First-principles data

| compound | symmetry | system | functional | result |
|---|---|---|---|---|
| Si3C2Ge | C2, #5 | - | DFT-r2SCAN | calculated band gap 0.0 eV |
| Rb2ClBr (110) | P4/mmm, #123 | 14.5 Å thick | PBE0@PBE | ionization potential 6.7 eV |
| nickel (001) | - | 5.3 Å thick | DFT-PBEsol | density of states within about 0.2 eV of the Fermi level 1.690 states/eV per atom; spin polarisation near the Fermi level -78.28 %; largest spin moment on one atom 0.780 μB |
| Al2AsSb | R3m | (11-20) surface, 10.6 Å film | DFT-HSE06 | ionization potential 5.4 eV |